First-principles data

formula  space group  system  theory  remark  result
InMe3 adsorbed on bare Si(111), with adatoms and rest atoms (2×2)  -  0.65 intact molecules per nm²  HSE06-D3//r2SCAN+rVV10  the same calculation in r2SCAN+rVV10 missed its lab check; at best metastable, as a reacted form is lower in r2SCAN+rVV10  adsorption energy (negative if bound) -1.17 eV
Pt/Cu(100) (single adatom, 3% biaxial tensile strain)  -  -  transition-state theory on r2SCAN+rVV10  not checked against measurements  rate per path of hopping in the easiest direction (25 °C) 3.9e-07 s⁻¹; rate per path of hopping in the easiest direction (100 °C) 0.0024 s⁻¹; rate per path of hopping in the easiest direction (250 °C) 48 s⁻¹; rate per path of hopping in the easiest direction (400 °C) 12000 s⁻¹
O vacancy with added NH near the a-HfO2/a-InGaZn4O7 interface  -  in the amorphous InGaZn4O7, 0.6 Å away from interface 1  HSE06  one site in one model; one charge is only metastable; the glass itself may hold the carrier; the passivant doesn't stay bonded at the defect; includes a wider rearrangement of the stack; this method missed its lab check  transition level above valence band of amorphous InGaZn4O7 (+4/+3) 2.65 eV
the reaction 1/2 [RuF5]2(g) + 6 Al(CH3)3(g) → RuAl(s) + 5 Al(CH3)2F(g) + 8 CH3(g)  -  -  RPBE//rev-vdW-DF2  this method missed its lab check, putting depositions too far uphill  electronic reaction energy 1.73 eV; reaction free energy with each gas at 1 bar (200 °C) -3.36 eV; reaction free energy with each gas at 1 bar (300 °C) -4.28 eV; reaction free energy with each gas at 1 bar (400 °C) -5.19 eV
hexagonal SiC (4H, P6₃mc) with 1.3×10²¹ S atoms/cm³ occupying 2.78% of the Si positions  -  periodic array of neutral dopants, site beside 4 C (hexagonal), at the undoped r2SCAN lattice, site symmetry m  r2SCAN  not checked against measurements; another form is close in energy, and other methods may prefer it  lattice strain along c if the cell were freed -0.016 %; lattice strain perpendicular to c if the cell were freed 0.176 %; linear lattice strain per dopant density 0.83 Å³; computed change in the band gap from the dopants' lattice strain alone 0.010 eV
hydroxylated monoclinic HfO2(001) surface (7.6 bridging OH/nm²)  -  Cl atom (in AlCl2; bonded to Al) of the adsorbed product of the step O-H* + AlCl3 → O-AlCl2* + HCl, surface concentration Γ = 0.95 nm⁻²  PBEsol ΔSCF on r2SCAN+rVV10 geometries  its lab check passed, but had no case like this; the product may have lower forms  core-level Cl 2p3/2 binding energy (from the vacuum level of the adsorbate-free surface, calibrated to one measured line) 203.55 eV
SiH(CH3)3* dissociation into SiH(CH3)2* and CH3* on Cl-precovered Ir(111) (7.8 Cl/nm²)  -  periodic surface cell of 1.03 square nanometres  optB88-vdW//rev-vdW-DF2  the same calculation in rev-vdW-DF2 missed its lab check on clean surfaces' barriers; the saddle has no imaginary mode on a rigid slab; the layer rearranges into a higher form than its reference, and a lower one may exist; the search may have missed a lower arrangement of the layer; the saddle is mainly another motion than the bond's breaking  activation barrier from the adsorbed reactant 2.60 eV; energy of the transition state relative to the gas-phase reactant 2.17 eV; energy of the transition state less that on the clean surface, both relative to the gas 1.65 eV
rutile TiO2, clean (110) surface  -  ordered monolayer of the phosphonic acid C10H6F17O3P (R-PO(OH)2 → RPO3H* + H*, R = 1H,1H,2H,2H-perfluorodecyl, H* on a surface anion), surface density 3.49 molecules per nm², 2 in each cell  rev-vdW-DF2  this kind of calculation missed its lab check; sensitive to the slab's thickness  monolayer thickness (from the uncoated surface's top atom to the molecules', not counting H) 15.5 Å
non-crystalline InGaZnO4 formed by cooling at 3 kelvin per picosecond  -  In atom (bonded to 6 O; 3.49 Å from the defect) at interstitial H (charge -1; as H on metal; nearest metals Ga at 1.8 Å, In at 1.9 Å, Ga at 2.6 Å, In at 2.8 Å and Zn at 3.5 Å)  r2SCAN  such values missed their lab check, which had only other elements; a learned potential made the glass; usually not the lowest form at this charge; includes a lasting rearrangement of the glass; the sign means little, as η is near 1  quadrupole coupling C_Q of ¹¹⁵In 95 MHz; field-gradient asymmetry η 0.92
non-crystalline In–Ga–Zn oxide with [In]:[Ga]:[Zn] = 5:1:6  -  In atom (bonded to 5 O; to 6 O without the defect; 3.39 Å from the defect) at interstitial H (charge +1; as a hydroxyl; nearest metals In at 2.6 Å, Zn at 2.7 Å, In at 2.8 Å, In at 2.8 Å and Ga at 2.9 Å)  r2SCAN  not checked against measurements; a learned potential made the glass; without the cell's charged background, about 0.2 eV higher per unit of positive charge; with the core hole its sign may differ  initial-state In 1s binding-energy shift (relative to its element's mean in the defect-free film) 0.08 eV; initial-state In 1s binding-energy shift (relative to the same atom without the defect) -0.07 eV
an O vacancy with added F near the interface of SiO2 on the polar faces of 4H-SiC  -  2.6 Å into the amorphous SiO2 from interface 1, the Si face, (0001), of 4H-SiC against SiO2  HSE06  one site in one model; the carrier is trapped on other atoms nearby; not checked against measurements  binding energy (positive if bound) relative to a free F atom (charge +1 before and after) 6.35 eV
HfZrO4  Pc  W on Hf's site next to interstitial H, net spin 2 μB at charge -1 and 1 μB at charge -2, in a metastable form at charge -2  HISS  the host also self-traps holes; such values missed their lab check  emission width at 0 K (hole capture at charge -2) 0.49 eV